DFT results

Task: estimate the DFT-r2SCAN result for monoclinic ZrLiNaSe3 (C2/m, monoclinic) (-0.8% biaxial strain in the (001) plane).
Answer: volume 22.2 Å3/atom

Q: What does optPBE-vdW give for rhombohedral ZnCd3Se2Te2 (R3m, rhombohedral) (remark: without LO-TO splitting)?
A: The highest optical phonon frequency at Γ is 182 cm-1.

Q: What does rVV10 give for monoclinic SiTe2F5 (C2/m, monoclinic)?
A: The theoretical band gap is 0.00 eV.

Q: What does DFT-r2SCAN give for rhombohedral HgBa2O3 (R-3m, rhombohedral)?
A: The directionally averaged hole effective mass (harmonic mean) is 1.888 m_e.

Q: What does r2SCAN+D3(BJ) give for wolframite-type NbScO4?
A: The softest optical mode frequency at q = 0 (negative if unstable) is 142.1 cm-1, the ⟨ε∞⟩ is 4.986 and the directionally averaged long-wavelength refractive index is 2.233.

Q: What does GW (G0W0 from r2SCAN) give for orthorhombic Mg3CdSeTe3 (Amm2, orthorhombic)?
A: The theoretical lowest direct bandgap is 2.743 eV.

Task: estimate the DFT-PBEsol result for Li2PbSSe2 (Cmc21) (remark: doubtful).
Answer: static dielectric constant ε0 10.9

Task: estimate the DFT (LDA) result for orthorhombic NiZr3O (Cmcm, orthorhombic).
Answer: D(E) averaged from about 0.4 eV below to about 0.4 eV above EF 0.711 states/eV per atom

Q: What does DFT-HSE06 give for tetragonal SnTiSr2O6 (I4/m, tetragonal) (remark: doubtful: the cell and its end members may not have kept one structure)?
A: The E_mix (ref. SrTiO3 and SrSnO3, both I4/mcm) is 4.826 meV per atom.

Q: What does DFT-HSE06 give for VTaGe4 (C2/m) (at 10 GPa)?
A: The softest optical mode frequency at q = 0 (negative if unstable) is 148.9 cm-1.

Task: estimate the revTPSS result for tetragonal InZrSc2 (P4/mmm, tetragonal) (remark: doubtful: it includes the strain energy of another functional's geometry).
Answer: formation energy -0.28 eV/atom

Q: What does DFT-PBEsol give for hexagonal CdCaNH (P6_3mc, hexagonal)?
A: The theoretical band gap is 1.12 eV.

In experiments on unstrained AlP (F-43m), the smallest direct gap is 3.62 eV.
Q: What does DFT-HSE06 give for tetragonal AlP (P4_2/mnm, tetragonal) (+0.5% biaxial strain in the (100) plane)?
A: The theoretical lowest direct bandgap is 2.528 eV.

Task: estimate the r2SCAN+D3(BJ) result for α-AuO2F6 (at 4 GPa) (remark: without LO-TO splitting).
Answer: highest optical phonon frequency at Γ 1830 cm-1

Q: What does DFT-PBEsol give for monoclinic ZnCd2MgS4 (Pm, monoclinic)?
A: The bulk elastic modulus is 64 GPa.

Task: estimate the r2SCAN+SOC result for tetragonal Rh3Hf2Sc (P4/mmm, tetragonal).
Answer: formation energy -0.96 eV/atom

Q: What does DFT-HSE06 give for Ni3In (Pm-3m)?
A: The softest optical mode frequency at q = 0 (negative if unstable) is 147.3 cm-1.

Q: What does AM05 give for orthorhombic ordered ZrSe0.5S0.5 (Imma, orthorhombic)?
A: The D(E) averaged from about 0.2 eV below to about 0.2 eV above EF is 0.692 states/eV per atom.

Q: What does DFT-HSE06 give for orthorhombic Sn2Ni3Cu3 (Fmmm, orthorhombic)?
A: The volume is 13.3 Å3/atom.

Task: estimate the OFR2 result for triclinic CrTi5 (P-1, triclinic).
Answer: D(E) averaged from about 0.2 eV below to about 0.2 eV above EF 1.179 states/eV per atom

Q: What does MACE-MPA-0 (machine-learned potential) give for FeCo (Amm2)?
A: The softest optical mode frequency at q = 0 (negative if unstable) is 62.41 cm-1.

Task: estimate the DFT-r2SCAN result for Y6In2GaP3 (C2/m) (+0.5% biaxial strain in the (010) plane).
Answer: D(E) averaged from about 0.4 eV below to about 0.4 eV above EF 0.440 states/eV per atom, E(ε) − E(0) 0.507 meV per atom and mean biaxial stress (tension positive) 0.626 GPa

Task: estimate the BEEF-vdW result for Ir4Ni (R-3m) (-3% biaxial strain in the (0001) plane).
Answer: theoretical band gap 0.00 eV

Task: estimate the DFT-r2SCAN result for triclinic CdRbSbBr3Cl3 (P1, triclinic) (+0.8% uniaxial strain along [100]).
Answer: volume 35.4 Å3/atom

Q: What does DFT-PBEsol give for tetragonal GaKF4 (P4/mmm, tetragonal) (remark: without LO-TO splitting)?
A: The highest optical phonon frequency at Γ is 620 cm-1.

Task: estimate the DFT-HSE06 result for rhombohedral Al3GaSbAs3 (R3m, rhombohedral).
Answer: conduction-band effective mass 0.31 m_e

Task: estimate the OFR2 result for orthorhombic Ta2Zr2SiGe (Imma, orthorhombic).
Answer: D(E) averaged from about 0.4 eV below to about 0.4 eV above EF 0.417 states/eV per atom

Q: What does DFT-r2SCAN give for orthorhombic Rh2Ti2La (Fmmm, orthorhombic)?
A: The volume is 19.9 Å3/atom.

Task: estimate the PET-OMat-S (machine-learned potential) result for orthorhombic Sn4Ga2Co2SrBa (Amm2, orthorhombic).
Answer: softest optical mode frequency at q = 0 (negative if unstable) 54.11 cm-1

Task: estimate the DFT (LDA) result for tetragonal Zn5TiSb (P4/mmm, tetragonal).
Answer: volume 16.4 Å3/atom

Q: What does DFT-PBEsol give for orthorhombic CuO2 (Immm, orthorhombic)?
A: The D(E) averaged from about 0.2 eV below to about 0.2 eV above EF is 0.822 states/eV per atom, the spin polarization near the Fermi level is -19.84 % and the largest atomic spin magnetic moment is 0.270 Bohr magnetons.

Task: estimate the DFT-HSE06 result for tetragonal NbGaPb2O6 (P4/mmm, tetragonal).
Answer: theoretical band gap 2.19 eV